- Ba2CuO8V2 [C2/m]: r²SCAN+U (remark: the magnetic order is undecided) maximum local magnetic moment 0.66 Bohr magnetons, μ0M 0.00 T, energetic preference for ferromagnetism over the lowest-lying alternative ordering 0.0 meV per magnetic atom
- HfZrN3 [C2/m]: PBEsol, fully quasi-harmonic mean linear thermal expansion coefficient at 300 K (full QHA, PBEsol) 7.6 ppm/°C
- H3NaZn [C2/c]: r²SCAN mass density 2.52 g cm⁻³, energy relative to the most stable decomposition products 12 meV/atom, E_coh 2.07 eV/atom
- AuBaC3N3 [P4/nmm]: r²SCAN mass density 4.56 g cm⁻³, energy relative to the most stable decomposition products 260 meV/atom, E_coh 5.55 eV/atom
- Sr3MnRuO7 [I4mm]: r²SCAN (remark: the magnetic order is undecided) maximum local magnetic moment 2.68 Bohr magnetons, μ0M 0.00 T, absolute spin polarisation at the Fermi level 0.0 %, energetic preference for ferromagnetism over the lowest-lying alternative ordering -12 meV per magnetic atom
- CuMn2B3O12 [C2]: PBE mass density 2.45 g cm⁻³, energy relative to the most stable decomposition products 15 meV/atom, E_coh 5.36 eV/atom
- Au2Ga2In [P6_3/mmc]: r²SCAN atomic volume 20.1 Å^3/atom
- AlHfPt [P6_3/mmc]: r²SCAN formation energy -1.00 eV/atom
- CuNa2Te2 [I4/mmm]: r²SCAN+rVV10 atomic volume 26.0 Å^3/atom
- Cr3Re [Pm-3n]: PBE atomic volume 12.7 Å^3/atom
- AuCsSb [P6_3/mmc]: r²SCAN formation energy -0.45 eV/atom
- Al2Ba3La2O11 [I4mm]: r²SCAN magnetic moment per atom 0.00 μB per atom
- Co2NbSi2 [I4/mmm]: PBE atomic volume 12.9 Å^3/atom
- hexagonal F6GeK2 [P6_3mc]: r²SCAN optical dielectric constant calculated with r2SCAN 1.97
- NbMoBe4 [P-3m1]: r²SCAN mass density 5.68 g cm⁻³, energy relative to the most stable decomposition products 9 meV/atom, E_coh 4.82 eV/atom, total density of states (TDOS) at EF 0.35 per eV per atom
- Br8HfTh [I-4m2]: HSE06 calculated Eg 3.54 eV